{"formula": "CF3(ads) → CF2(ads) + F(ads) on the Ru(0001) surface", "xc": "harmonic transition-state theory on rev-vdW-DF2", "remark": "this method missed its lab check on barriers", "log10(kf/s⁻¹) at 200 °C": 11.8, "log10(kf/s⁻¹) at 300 °C": 12.0, "log10(kf/s⁻¹) at 400 °C": 12.1, "log10 of the site-normalized backward rate constant in s⁻¹ at unit coverages, 300 °C": 6.7}
{"formula": "the reaction Mo(CO)6* → Mo(CO)5* + CO* on Mo(111)", "xc": "harmonic transition-state theory on RPBE//rev-vdW-DF2", "log10(kf/s⁻¹) at 200 °C": 12.7, "log10(kf/s⁻¹) at 300 °C": 12.7, "log10(kf/s⁻¹) at 400 °C": 12.7, "log10 of the site-normalized backward rate constant in s⁻¹ at unit coverages, 300 °C": 6.5, "log10 of the reactive sticking coefficient at 300 °C": 0.0}
{"formula": "CH3N(CH2)CHO* fragmentation step giving CH3NCHO* + CH2* on an Cu(111) slab", "xc": "harmonic transition-state theory on optB88-vdW//rev-vdW-DF2", "remark": "the same calculation in rev-vdW-DF2 missed its lab check on barriers", "log10(kf/s⁻¹) at 200 °C": 0.5, "log10(kf/s⁻¹) at 300 °C": 2.7, "log10(kf/s⁻¹) at 400 °C": 4.2, "log10 of the site-normalized backward rate constant in s⁻¹ at unit coverages, 300 °C": 4.7}
{"formula": "CH3CH2OH(ads) → CH3CH2O(ads) + H(ads) on the Rh(111) surface", "xc": "harmonic transition-state theory on r2SCAN+rVV10//rev-vdW-DF2", "remark": "the same calculation in rev-vdW-DF2 missed its lab check on barriers; the slab's lower magnetic state isn't used", "log10(kf/s⁻¹) at 200 °C": 6.0, "log10(kf/s⁻¹) at 300 °C": 7.2, "log10(kf/s⁻¹) at 400 °C": 8.0, "log10 of the site-normalized backward rate constant in s⁻¹ at unit coverages, 300 °C": 3.8, "log10 of the reactive sticking coefficient at 300 °C": -1.2}
{"formula": "the reaction Ta(CH3)(NH2)Cl2* → Ta(CH3)(NH)Cl2* + H* on N-terminated ε-TaN(10-11)", "xc": "harmonic transition-state theory on r2SCAN+rVV10//rev-vdW-DF2", "remark": "the same calculation in rev-vdW-DF2 missed its lab check on barriers", "log10(kf/s⁻¹) at 200 °C": 2.9, "log10(kf/s⁻¹) at 300 °C": 4.6, "log10(kf/s⁻¹) at 400 °C": 5.8, "log10 of the site-normalized backward rate constant in s⁻¹ at unit coverages, 300 °C": -7.9}
{"formula": "the reaction CHNHC* → CHNC* + H* on Ir(111)", "xc": "harmonic transition-state theory on RPBE//rev-vdW-DF2", "log10(kf/s⁻¹) at 200 °C": -1.5, "log10(kf/s⁻¹) at 300 °C": 1.0, "log10(kf/s⁻¹) at 400 °C": 2.8, "log10 of the site-normalized backward rate constant in s⁻¹ at unit coverages, 300 °C": 1.3}
{"formula": "reaction Ti(CH3)2Cp2* → Ti(CH3)Cp2* + CH3* on Al-terminated Al3Ti(110)", "xc": "harmonic transition-state theory on rev-vdW-DF2", "remark": "this method missed its lab check on barriers; it probably has a faster way to split; an earlier saddle may be higher", "log10(kf/s⁻¹) at 200 °C": 10.9, "log10(kf/s⁻¹) at 300 °C": 11.4, "log10(kf/s⁻¹) at 400 °C": 11.7, "log10 of the site-normalized backward rate constant in s⁻¹ at unit coverages, 300 °C": 7.3, "log10 of the reactive sticking coefficient at 300 °C": -0.8}